Calculated properties

According to transition-state theory on rev-vdW-DF2//r2SCAN+rVV10, dichlorobis(cyclopentadienyl)hafnium adsorbed on clean Cu(111) surface (0.88 nm² of surface per supercell) (remark: this method missed its lab check on desorption) has a Arrhenius activation energy of molecular desorption (250 °C) of 0.66 eV, a log10 of the rate constant of molecular desorption in s⁻¹ (150 °C) of 9.3, a log10 of the rate constant of molecular desorption in s⁻¹ (250 °C) of 10.9, a log10 of the rate constant of molecular desorption in s⁻¹ (350 °C) of 11.9 and a log10 of the rate constant of molecular desorption in s⁻¹ (450 °C) of 12.6.